DFT results

Formula	Method	Remark	Result
NdOBr(001) [P4/nmm] with a SmSI(0001) [R-3m] overlayer	r2SCAN+rVV10	-	work of separation 0.194 J/m²; shortest distance across 3.87 Å; interface dipole -0.131 eV
B6As(01-12) [R-3m] with a Mg(0001) [P6_3/mmc] overlayer	r2SCAN+rVV10	this method failed a lab check: work of separation	work of separation 2.20 J/m²
PtAl(110) [P2_13] with a Li(110) [Im-3m] overlayer, fit 3	r2SCAN+rVV10	-	work of separation 2.68 J/m²; shortest distance across 2.47 Å; contact potential -1.51 eV
MoS2(0001) [R3m] with a CoSi(111) [P2_13] overlayer	r2SCAN+rVV10	this method failed a lab check: work of separation	work of separation 1.51 J/m²